Compound; Space group; Case; Theory; Result
CoPtNi3Al3; #99; (110) surface plane, 8.0 Å slab; HSE; average DOS within approximately ±0.2 eV of the Fermi level 0.349 states/eV per atom
thallium pentaphosphide; #26; substitutional Si impurity at the P site (site 4 of 8), 1 out of 20; DD-RSH-CAM; "theoretical widest band gap in the vicinity of the Fermi level 0.413 eV; theoretical highest occupied to lowest unoccupied eigenvalue gap 0.000 eV"
Pd7CuAs2; #139; (100) surface plane, 7.9 Å slab; GGA-PBEsol; surface energy σ 1.34 J m-2
SrNiSi2; #166; substitutional Sb impurity at the Si site, 1 out of 16; HSE; average DOS within approximately ±0.4 eV of the Fermi level 0.235 states/eV per atom
Zr12C6AsP2Se3; #189; -; GGA-PBEsol; E_f -1.23 eV per atom
chalcopyrite cadmium germanium arsenide; #122; substitutional Sb impurity at the Ge site, 1 out of 10; rev-vdW-DF2; substitutional energy 0.94 eV
Ti8C5; #166; substitutional Zn impurity at the Ti site (3-fold site), 1 out of 16; HSE; substitutional energy 2.20 eV
Hf6CN5; #65; (010) surface plane, 6.8 Å slab; r²SCAN; surface energy σ 1.51 J m-2
Ni2CuAl; #47; -; HSE12s; theoretical band gap Eg 0.00 eV
SnSi7; I-42m; -; SCAN; "theoretical widest band gap in the vicinity of the Fermi level 0.689 eV; theoretical highest occupied to lowest unoccupied eigenvalue gap 0.689 eV"
HfTaSi; #129; (100) surface plane, 11.3 Å slab; SCAN+rVV10; WF 4.30 eV
Mg8Au2Cu4AlGa; #10; -; PET-OMat-S (machine-learned potential); θD^el 255.2 K
Sc5Si2Sb; Fmmm; Nb substituting for Sc (9-fold site), 1 in 20; r²SCAN+D3(BJ)-ATM; average DOS within approximately ±0.4 eV of the Fermi level 1.062 states/eV per atom
MoNi5; #65; (100) surface plane, 5.3 Å slab; SCAN+rVV10; average DOS within approximately ±0.2 eV of the Fermi level 1.230 states/eV per atom
CrMoB; P4/nbm; -; r²SCAN; "lattice constant a 5.325 Å; c-axis length 9.077 Å; calculated density 8.194 g/cm3; mean NN distance 2.187 Å; average bond length from Cr to its 4 closest atoms 2.210 Å"
In3Ga2P5; #119; (100) surface plane, 6.0 Å slab; GGA-PBEsol; E_vac − E_VBM 5.15 eV